According to r2SCAN, an O atom (bonded to 3 In and 1 Zn; 3.11 Å from the defect) at an O vacancy with one H 3.5 Å away (charge -1; as H on metal; the missing O was bonded to 3 In and 1 Zn; the metals nearest to the vacant site are In at 1.9 Å, In at 2.2 Å, In at 2.2 Å, In at 2.4 Å and Zn at 2.9 Å) in a-In–Ga–Zn–O with cation ratio In:Ga:Zn = 4:2:3 (remark: not checked against measurements; a learned potential made the glass; it may ionize in a larger cell; metals trap two of the electrons, and in HSE06 such forms are almost never as stable as charge +1; without the cell's charged background, about 0.2 eV higher per unit of positive charge; with the core hole its sign may differ) has an initial-state O 1s binding-energy shift (relative to its element's mean in the defect-free film) of -0.11 eV and an initial-state O 1s binding-energy shift (relative to the same atom without the defect) of 0.07 eV.
According to r2SCAN, an O atom (bonded to 3 In and 1 Ga; 2.38 Å from the defect) at interstitial H (charge -1; as a hydroxyl; nearest metals In at 2.5 Å, In at 2.6 Å, In at 2.7 Å, In at 2.7 Å and In at 3.0 Å) in a-In–Ga–Zn–O with cation ratio In:Ga:Zn = 10:1:1 (remark: not checked against measurements; a learned potential made the glass; it may ionize in a larger cell; metals trap two of the electrons, and in HSE06 such forms are almost never as stable as charge +1; includes a lasting rearrangement of the glass; without the cell's charged background, about 0.2 eV higher per unit of positive charge; with the core hole its sign may differ) has an initial-state O 1s binding-energy shift (relative to its element's mean in the defect-free film) of 0.22 eV and an initial-state O 1s binding-energy shift (relative to the same atom without the defect) of 0.16 eV.
At the r2SCAN level, an O atom (bonded to 3 In and 2 Zn; 3.43 Å from the defect) at interstitial H (charge +1; as a hydroxyl; nearest metals Ga at 2.4 Å, Zn at 2.7 Å, In at 2.7 Å, Ga at 2.8 Å and In at 3.2 Å) in a-In–Ga–Zn–O with cation ratio In:Ga:Zn = 3:2:1 (remark: not checked against measurements; a learned potential made the glass; without the cell's charged background, about 0.2 eV higher per unit of positive charge; with the core hole its sign may differ) shows an initial-state O 1s binding-energy shift (relative to its element's mean in the defect-free film) of -0.43 eV and an initial-state O 1s binding-energy shift (relative to the same atom without the defect) of 0.00 eV.
According to r2SCAN, an O atom (bonded to 2 Ga and 1 Zn; 2.90 Å from the defect) at an O vacancy with one H 2.1 Å away (charge -1; as H on metal; the missing O was bonded to 1 Ga and 3 Zn; the metals nearest to the vacant site are Ga at 1.7 Å, Zn at 1.8 Å, Zn at 2.0 Å, Zn at 2.6 Å and Zn at 2.7 Å) in amorphous phase of InGaZnO$_{4}$ (270 K/ps quench) (remark: not checked against measurements; a learned potential made the glass; it may ionize in a larger cell; metals trap two of the electrons, and in HSE06 such forms are almost never as stable as charge +1; includes a lasting rearrangement of the glass; without the cell's charged background, about 0.2 eV higher per unit of positive charge; with the core hole its sign may differ) has an initial-state O 1s binding-energy shift (relative to its element's mean in the defect-free film) of -0.01 eV and an initial-state O 1s binding-energy shift (relative to the same atom without the defect) of 0.06 eV.
At the r2SCAN level, an O atom (bonded to 2 In and 1 Ga; 2.71 Å from the defect) at interstitial H (charge -1; as a hydroxyl; nearest metals Zn at 2.4 Å, In at 2.5 Å, Zn at 2.6 Å, Zn at 3.0 Å and In at 3.0 Å) in a-In–Ga–Zn–O with cation ratio In:Ga:Zn = 2:1:2 (remark: not checked against measurements; a learned potential made the glass; it may ionize in a larger cell; metals trap two of the electrons, and in HSE06 such forms are almost never as stable as charge +1; includes a lasting rearrangement of the glass; without the cell's charged background, about 0.2 eV higher per unit of positive charge; with the core hole its sign may differ) shows an initial-state O 1s binding-energy shift (relative to its element's mean in the defect-free film) of 0.01 eV and an initial-state O 1s binding-energy shift (relative to the same atom without the defect) of 0.03 eV.
At the r2SCAN level, an O vacancy (charge +2) in a-In–Ga–Zn–O with cation ratio In:Ga:Zn = 1:3:6 (remark: not checked against measurements; a learned potential made the glass; without the cell's charged background, about 0.2 eV higher per unit of positive charge; with the core hole its sign may differ; some sites aren't minima in HSE06; most sites include a lasting rearrangement of the glass) shows an initial-state O 1s binding-energy shift (averaged over the O within 4 Å of the defect, relative to the same atoms without it, mean over 37 sites) of 0.15 eV, an initial-state O 1s binding-energy shift (averaged over the O within 4 Å of the defect, relative to the same atoms without it, lowest of 37 sites) of -0.17 eV and an initial-state O 1s binding-energy shift (averaged over the O within 4 Å of the defect, relative to the same atoms without it, highest of 37 sites) of 0.39 eV.
At the r2SCAN level, an O atom (bonded to 2 In and 1 Zn; 1.93 Å from the defect) at interstitial H (charge +1; as a hydroxyl; nearest metals Ga at 2.4 Å, Zn at 2.4 Å, Zn at 2.7 Å, In at 3.0 Å and In at 3.2 Å) in a-In–Ga–Zn–O with cation ratio In:Ga:Zn = 3:1:1 (remark: not checked against measurements; a learned potential made the glass; without the cell's charged background, about 0.2 eV higher per unit of positive charge; with the core hole its sign may differ) shows an initial-state O 1s binding-energy shift (relative to its element's mean in the defect-free film) of 0.11 eV and an initial-state O 1s binding-energy shift (relative to the same atom without the defect) of 0.25 eV.
According to r2SCAN, an O atom (bonded to 4 Zn; 2.94 Å from the defect) at an O vacancy holding one H (charge +1; as H on metal; the missing O was bonded to 5 Zn; nearest metals Zn at 1.9 Å, Zn at 2.3 Å, Zn at 2.3 Å, Zn at 2.4 Å and Zn at 2.7 Å) in amorphous Ga-Zn oxide (Ga:Zn = 1:5) (remark: not checked against measurements; a learned potential made the glass; without the cell's charged background, about 0.2 eV higher per unit of positive charge; with the core hole its sign may differ) has an initial-state O 1s binding-energy shift (relative to its element's mean in the defect-free film) of 0.03 eV and an initial-state O 1s binding-energy shift (relative to the same atom without the defect) of -0.14 eV.
According to r2SCAN, an O atom (bonded to 3 Zn; to 4 Zn without the defect; 3.01 Å from the defect) at an O vacancy (charge +2; the missing O was bonded to 1 Ga and 2 Zn; nearest metals Ga at 1.9 Å, Zn at 2.6 Å, Zn at 3.0 Å, Ga at 3.0 Å and Zn at 3.6 Å) in a-Ga-Zn-O (cation ratio Ga:Zn = 1:2) (remark: not checked against measurements; a learned potential made the glass; without the cell's charged background, about 0.2 eV higher per unit of positive charge; with the core hole its sign may differ) has an initial-state O 1s binding-energy shift (relative to its element's mean in the defect-free film) of -1.18 eV and an initial-state O 1s binding-energy shift (relative to the same atom without the defect) of -0.27 eV.
At the r2SCAN level, an O atom (bonded to 2 In and 1 Ga; to 3 In and 1 Ga without the defect; 2.11 Å from the defect) at interstitial H (charge +1; as a hydroxyl; nearest metals Ga at 2.5 Å, In at 2.5 Å, In at 2.6 Å, In at 2.6 Å and In at 3.1 Å) in a-In-Ga-O (cation ratio In:Ga = 3:1) (remark: not checked against measurements; a learned potential made the glass; without the cell's charged background, about 0.2 eV higher per unit of positive charge; with the core hole its sign may differ) shows an initial-state O 1s binding-energy shift (relative to its element's mean in the defect-free film) of 0.00 eV and an initial-state O 1s binding-energy shift (relative to the same atom without the defect) of -0.38 eV.
At the r2SCAN level, an O atom (of a hydroxyl; neighbours In at 2.26 Å (which has 6 O), Zn at 2.34 Å (5 O), Zn at 2.42 Å (5 O), In at 2.64 Å (6 O); H at 0.968 Å; 0.97 Å from the defect) at interstitial H (charge -1; as a hydroxyl; nearest metals In at 2.5 Å, Zn at 2.6 Å, In at 2.7 Å, In at 2.7 Å and Zn at 2.8 Å) in a-In–Ga–Zn–O with cation ratio In:Ga:Zn = 1:2:1 (remark: not checked against measurements; a learned potential made the glass; it may ionize in a larger cell; metals trap two of the electrons, and in HSE06 such forms are almost never as stable as charge +1; includes a lasting rearrangement of the glass; without the cell's charged background, about 0.2 eV higher per unit of positive charge; with the core hole its sign may differ) shows an initial-state O 1s binding-energy shift (relative to its element's mean in the defect-free film) of -0.01 eV and an initial-state O 1s binding-energy shift (relative to the same atom without the defect) of 0.58 eV.
At the r2SCAN level, an O atom (bonded to 1 In and 2 Ga; 2.99 Å from the defect) at an O vacancy holding one H (charge -1; as H on metal; the missing O was bonded to 1 In and 2 Ga; nearest metals Ga at 1.5 Å, In at 1.6 Å, Ga at 2.3 Å, Ga at 3.3 Å and In at 3.4 Å) in a-In-Ga-O (cation ratio In:Ga = 1:2) (remark: not checked against measurements; a learned potential made the glass; metals trap two of the electrons, and in HSE06 such forms are almost never as stable as charge +1; without the cell's charged background, about 0.2 eV higher per unit of positive charge; with the core hole its sign may differ) shows an initial-state O 1s binding-energy shift (relative to its element's mean in the defect-free film) of -0.13 eV and an initial-state O 1s binding-energy shift (relative to the same atom without the defect) of 0.00 eV.
At the r2SCAN level, an O atom (bonded to 3 In and 1 Ga; 3.43 Å from the defect) at an O vacancy holding one H (charge -1; as H on metal; the missing O was bonded to 2 In and 2 Ga; nearest metals In at 1.6 Å, In at 2.0 Å, Ga at 2.2 Å, Ga at 3.0 Å and Ga at 3.3 Å) in amorphous In-Ga oxide (In:Ga = 2:1) (remark: not checked against measurements; a learned potential made the glass; it may ionize in a larger cell; metals trap two of the electrons, and in HSE06 such forms are almost never as stable as charge +1; includes a lasting rearrangement of the glass; without the cell's charged background, about 0.2 eV higher per unit of positive charge; with the core hole its sign may differ) shows an initial-state O 1s binding-energy shift (relative to its element's mean in the defect-free film) of 0.07 eV and an initial-state O 1s binding-energy shift (relative to the same atom without the defect) of 0.13 eV.
According to r2SCAN, an O atom (neighbours Ga at 1.94 Å (which has 3 O), Zn at 2.01 Å (4 O), Ga at 2.03 Å (4 O), Ga at 2.05 Å (5 O); 2.3 Å from the defect) at an O vacancy (charge 0; the missing O was bonded to 3 Ga; nearest metals Ga at 1.5 Å, Ga at 1.6 Å, Ga at 2.1 Å, Ga at 3.6 Å and Ga at 3.7 Å) in a-Ga-Zn-O (cation ratio Ga:Zn = 5:1) (remark: not checked against measurements; a learned potential made the glass; with the core hole its sign may differ) has an initial-state O 1s binding-energy shift (relative to its element's mean in the defect-free film) of 0.29 eV and an initial-state O 1s binding-energy shift (relative to the same atom without the defect) of 0.72 eV.
According to r2SCAN, an O atom (of a hydroxyl; neighbours Zn at 1.96 Å (which has 4 O), In at 2.18 Å (6 O); H at 0.979 Å; 0.98 Å from the defect) at interstitial H (charge +1; as a hydroxyl; nearest metals Zn at 2.4 Å, Zn at 2.5 Å, In at 2.6 Å, Zn at 2.6 Å and Zn at 3.0 Å) in a-In-Zn-O (cation ratio In:Zn = 2:1) (remark: not checked against measurements; a learned potential made the glass; without the cell's charged background, about 0.2 eV higher per unit of positive charge; with the core hole its sign may differ) has an initial-state O 1s binding-energy shift (relative to its element's mean in the defect-free film) of 0.64 eV and an initial-state O 1s binding-energy shift (relative to the same atom without the defect) of 0.50 eV.
According to r2SCAN, an O atom (bonded to 2 In and 1 Ga; 2.77 Å from the defect) at an O vacancy holding one H (charge +1; as H on metal; the missing O was bonded to 3 Ga; nearest metals Ga at 2.0 Å, Ga at 2.1 Å, Ga at 2.2 Å, In at 3.5 Å and In at 3.7 Å) in a-In-Ga-O (cation ratio In:Ga = 1:5) (remark: not checked against measurements; a learned potential made the glass; without the cell's charged background, about 0.2 eV higher per unit of positive charge; with the core hole its sign may differ) has an initial-state O 1s binding-energy shift (relative to its element's mean in the defect-free film) of -0.69 eV and an initial-state O 1s binding-energy shift (relative to the same atom without the defect) of 0.23 eV.